Within r2SCAN meta-GGA, the nitrogen-vacancy pair (N_O–V_O) in monoclinic hafnium(IV) oxide (space group P21/c) (O site (3 × Hf, 2.04–2.14 Å), q = +3) is found to have a Bader charge of O (one atom 2.9 Å from the defect's centre) of -1.37 e, a Bader charge of Hf (one atom 2.9 Å from the defect's centre) of 2.63 e, a Bader charge of O (one atom 3.0 Å from the defect's centre) of -1.33 e, a Bader charge of Hf (one atom 3.1 Å from the defect's centre) of 2.61 e, a Bader charge of O (one atom 3.3 Å from the defect's centre) of -1.34 e and a Bader charge of Hf (one atom 3.5 Å from the defect's centre) of 2.60 e.
Si on Al's site next to a vacancy of Al in wurtzite AlN (space group P63mc) (in its lowest form at each charge) was studied in DD-r2SCAN (remark: not checked against measurements), where its relaxation volume (charge -1, Fermi level at the valence band top) equals 1.0 Å³, its relaxation volume (charge -1, Fermi level at the conduction band bottom) equals -6.1 Å³, its slope of the formation energy with tensile biaxial strain in the (001) plane (charge -1, Fermi level at the valence band top) equals -147 meV/%, its slope of the formation energy with tensile strain under uniaxial stress along [100] (charge -1, Fermi level at the valence band top, minimum over orientations) equals -71 meV/% and its slope of the formation energy with tensile strain under uniaxial stress along [100] (charge -1, Fermi level at the valence band top, maximum over orientations) equals -27 meV/%.
an O vacancy near the interface of amorphous HfO2 on amorphous In3GaZn2O8 (1.4 Å into the amorphous HfO2 from interface 2, total charge +2, reaction: H in the O vacancy + H on a nearby anion → the vacancy + H2) was studied in HSE06 + transition-state theory with a kT/h prefactor (remark: one path at one site in one model; the H2 is bound to the site; an end point may not be fully relaxed; may include a change elsewhere in the stack; not checked against measurements), where its log10 of the zero-point-corrected reverse rate per second (at 125 °C) equals 9.0 and its log10 of the zero-point-corrected reverse rate per second (at 400 °C) equals 10.8.
Within r2SCAN meta-GGA, SrTiO3 (space group Pm-3m) (cubic perovskite structure, in shear on (001) along [110], other stresses relaxed) (remark: in r2SCAN the structure is unstable, or nearly so, even before it's strained) is found to have a distance between the Sr-O neighbours that the load stretches most (at 38.5% shear strain) of 3.333 Å.
N2H4 on clean Ge(100)-p(2×2) with buckled dimers (non-dissociative adsorption, θ = 0.78 nm⁻²) was studied in r2SCAN+rVV10, where its deformation energy of the surface equals 0.09 eV, its deformation energy of the adsorbate equals 0.14 eV, its interaction energy of the deformed adsorbate and surface equals -1.68 eV, its nonlocal dispersion term of the adsorption energy equals -0.20 eV, its zero-point energy change on adsorption equals 0.08 eV and its highest harmonic wavenumber of the adsorbate equals 3497 cm-1.
Within scalar-relativistic r2SCAN, a neutral Si atom interacting with a neutral Hg atom in vacuum (lowest electronic state found, interaction energy divided by the bare nuclear Coulomb repulsion) (remark: not checked against measurements) is found to have a screening function (2 Å apart) of 6.73e-05, a screening function (2.2 Å apart) of -6.5e-05 and a screening function (2.4 Å apart) of -0.000115.
N on O's site in amorphous Ga2O3 (at an O site originally bonded to Ga at 1.90 Å, Ga at 1.90 Å, Ga at 1.98 Å) was studied in DD-PBE0 (remark: a learned potential made the glass; not checked against measurements, and a related check on crystals missed; one site in one model), where its transition level below conduction band (+1/-1) equals 2.47 eV and its transition level above valence band (+1/-1) equals 2.51 eV.
Pca2₁ HfO2 with Y on 6.25% and Ta on 6.25% of the cation sites (ε_biax = 0%, (001) film, one Hf28Y2Ta2O64 SQS, monodomain, axes: 1 long, 3 along P (P = 0 in fluorite)) was studied in r2SCAN+rVV10 (remark: not checked against measurements), where its piezoelectric constant d33,f of a clamped film (along its normal) equals -3.64 pm/V.
electron-impact dissociative attachment of RuCl2(OH) gas forming RuCl(OH) and Cl⁻ was studied in CCSD(T)//ωB97X-D3(BJ) (remark: not checked against measurements; a ground state's spin is unsure), where its thermochemical threshold energy at 0 K equals -0.95 eV.
The reaction GaCl3 → GaCl2* + Cl* at a full inhibitor layer of aniline (bound by aniline → C6H6N* + ½ H2; 2.6 per nm²) on bare Mo(110) (1.54 nm² cell) was studied in rev-vdW-DF2//r2SCAN+rVV10 (remark: not checked against measurements; the inhibitors move aside, over an unknown barrier), where its reaction energy (from the separated reactants to the adsorbed products) equals -0.96 eV.
O atom occupying the B lattice site of a freestanding h-BN single layer was studied in dielectric-dependent range-separated hybrid r2SCAN, where its most stable charge with Fermi level in mid gap equals 0.00 e, its highest stable charge equals 1 e and its lowest stable charge equals -1 e.
Within HSE06 hybrid DFT, Cu on In's site in bixbyite In2O3 (space group Ia-3) (charge +1, spin 3/2, on the In site with 6 O at a mean 2.18 Å, about C1 symmetry, nucleus: O with 1 Cu at 2.05 Å and 3 In at 2.17 to 2.22 Å, 2.05 Å from the atom with the most spin) (remark: the ground state is unsure) is found to have an isotropic ¹⁷O hyperfine coupling a of -15.8 MHz, an axial ¹⁷O hyperfine coupling b (A∥ = a + 2b) of -9.53 MHz, a quadrupole coupling eQVzz/h of ¹⁷O of -3.36 MHz, a field-gradient asymmetry η of 0.60, a net spin on the atom (in its Voronoi cell) of 0.166 electrons and a net s spin on the atom (in its PAW sphere) of 0.007 electrons.
the aqueous conversion of [Ba(H3SiO4)(H2O)7]⁺ (dodecahedral, singlet, ligand bound by 1 OH, protonated at O ×2 and coordinated O) to [Ba(H3SiO4)(H2O)6]⁺ (pentagonal bipyramidal, singlet, ligand bound by 1 O, protonated at O ×3) (balanced by liquid water; ligand, in any protonation state: silicate) was studied in ωB97M-V/SMD//B3LYP-D4 with no outer waters (remark: not checked against measurements), where its standard Gibbs energy change at 25 °C equals 6.5 kJ/mol.
Dicarbonyl(cyclopentadienyl)cobalt adsorbed on a full inhibitor layer of bis(dimethylamino)dimethylsilane (bound by SiMe2(NMe2)2 → SiC6H17N2* + ½ H2; 1.9 per nm²) on bare Ru(0001) surface (supercell area 1.57 nm², p_gas = 10 Pa) was studied in transition-state theory on r2SCAN+rVV10 (remark: not checked against measurements; it binds more strongly between the inhibitors; with estimated vibrations), where its log10 of the equilibrium fractional coverage by the intact molecule, ignoring reactions (250 °C) equals -8.9.
Within r2SCAN on HSE06 geometries, a silicon-on-hafnium antisite defect (Si_Hf) in hafnium(IV) silicate (space group I41/amd) (charge +2, spin 1, about C1 symmetry, nucleus: O with 1 Si at 1.64 Å and 2 Hf at 2.15 to 2.23 Å, 4.46 Å from the atom with the most spin) (remark: a lower, rearranged state exists; in a test radical the isotropic part was over 25% off the all-electron value) is found to have an isotropic ¹⁷O hyperfine coupling a of -10.9 MHz and an axial ¹⁷O hyperfine coupling b (A∥ = a + 2b) of -10.1 MHz.
the reaction RuF4* → RuF3* + F* on Al-terminated RuAl(100) precovered with 5.6 CH3 per nm² (1.07 nm² of surface per periodic cell) was studied in harmonic transition-state theory on RPBE//rev-vdW-DF2 (remark: the layer rearranges into a higher form than its reference, and a lower one may exist), where its log10 of the forward rate constant in s⁻¹ (200 °C) equals 7.1, its log10 of the forward rate constant in s⁻¹ (300 °C) equals 8.3, its log10 of the forward rate constant in s⁻¹ (400 °C) equals 9.0 and its log10 of the backward rate constant in s⁻¹ (300 °C, per site at unit coverages) equals -4.6.
A Ga atom (bonded to 4 O; 3.92 Å from the defect) at an O vacancy holding one H (charge -1; as H on metal; the missing O was bonded to 2 In and 2 Zn; nearest metals In at 2.0 Å, Zn at 2.0 Å, In at 2.5 Å, Zn at 2.8 Å and Ga at 3.6 Å) in a-InGaZnO4 was studied in LAK on r2SCAN geometries (remark: such values missed their lab check; a learned potential made the glass; it may ionize in a larger cell; metals trap two of the electrons, and in HSE06 such forms are almost never as stable as charge +1), where its quadrupole coupling C_Q of ⁷¹Ga equals 10.1 MHz.
Within rev-vdW-DF2//r2SCAN+rVV10, the reaction Al(hfac)* + 2 F* → Al vacancy + AlF2(hfac)(g) at a top Al atom (originally bonded to 2 O and 2 F) on non-crystalline Al2O3 with 7.2 F atoms per square nanometre (simulation cell with a 1.11 nm² cross-section parallel to the surface) (remark: not checked against measurements; one patch of a glass that a learned potential made; the surface is metastable, as it has a lower form) is found to have a desorption energy of the etch product of 2.41 eV.
The reaction Zn* + 2 F* + 2 Hhfac(g) → Zn(hfac)2(g) + 2 HF(g) at the added Zn atom (originally bonded to 5 F) on ZnF2(110) surface with one added formula unit of ZnF2 (simulation cell with a 1.65 nm² cross-section parallel to the surface) was studied in HSE06-D3(BJ)//r2SCAN+rVV10 (remark: r2SCAN+rVV10 missed its lab check on which materials etch; a structure isn't fully relaxed), where its overall reaction energy per atom removed equals 0.85 eV.
Mg-doped polar orthorhombic HfO2 (Pca2₁) with Mg on 3.12% of cation sites and charge-compensating vacancies on 1.56% of O sites (film orientation (111), biaxial strain +1%, one Hf31MgO63 SQS, switching path: uniform, polar ↔ spacer layer swap) was studied in r2SCAN meta-GGA (remark: the same calculation in r2SCAN+rVV10 missed its lab check; another path to the same state is lower; real films switch at far lower fields), where its intrinsic coercive field from the path's steepest slope (forward) equals 12.4 MV/cm and its intrinsic coercive field from the path's steepest slope (backward) equals 9.6 MV/cm.
Within RPBE, the exchange of a host Si atom with a neighboring Si vacancy in rhodium monosilicide (space group Pnma) (d = 3.62 Å, Δ(x, y, z) = (0.13, -0.5, -0.5) in fractional coordinates) (remark: not checked against measurements) is found to have an energy barrier of 1.57 eV.
The etch step (*Si)2(*SiH)GeH + HCl(g) → (*Si)(*SiH)GeHCl + *SiH (HCl breaking the Ge-Si back bond) on H-terminated Si0.5Ge0.5(100)-(2×1) surface with one H per dimer atom (starting geometry around one Ge atom: Ge-H bond of 1.54 Å, Ge-Si bonds of 2.40, 2.41 and 2.44 Å, in a cell of 1.22 nm²) was studied in RPBE//r2SCAN+rVV10 (remark: not checked against measurements; one random arrangement of the alloy), where its adsorption energy before reaction (negative if bound) equals 0.14 eV and its reaction energy (from the separated reactants to the product, at the best site found) equals 0.42 eV.
The recoil ejection of SiH from the surface of Si(111), with one H on each top Si atom, then modified (added H: 1.7 per nm²) (kick along the outward normal to the group SiH as a whole, which has 3 Si-Si bonds to the surface and whose Si lies 1.50 Å below the highest atom, 1.15 nm² cell at 0 K) was studied in r2SCAN meta-GGA, where its mean length of its Si-Si bonds to the surface (before the kick) equals 2.38 Å, its Si-H bond length within the group (before the kick) equals 1.50 Å and its total Bader charge of the group (before the kick) equals 0.00 e.
Within r2SCAN meta-GGA, an O atom (bonded to 1 Ga and 2 Zn at 1.84 to 1.96 Å) in gallium zinc oxide (amorphous, 1 Ga per 5 Zn) (sample 1, generated by quenching, no defect introduced) (remark: such values missed their lab check; a learned potential made the glass; the sign means little, as η is near 1) is found to have a quadrupole coupling C_Q of ¹⁷O of -3.97 MHz and a field-gradient asymmetry η of 0.94.